We ran HSE06 on H replacing F (HF) (site 3 of 3) in alpha-uranium oxide tetrafluoride (site fraction 1/24) and found that its computed width of the largest electronic gap close to E_F is 3.064 eV and its computed E_gap (HOMO-LUMO) is 3.064 eV.

We ran PBEsol on a (11-20)-cut slab of TaTiSi2 (slab thickness ca. 7 Å, Miller indices {110} in the underlying cubic lattice, Al substitution at the outermost Si positions) and found that its mean density of states in a window of roughly ±0.2 eV centred on E_F is 0.916 states/eV per atom.

We ran HSE06 on a (101)-oriented surface of MgSc4Ag (P4/mmm) (12.6 Å thin film) and found that its WF is 3.15 eV.

We ran PET-OMat-S (machine-learned potential) on Ga substituting for Zn (site 1 of 2) in ScZr5Zn4 (P4/mmm) (1 in 16) and found that its substitutional energy is -0.49 eV.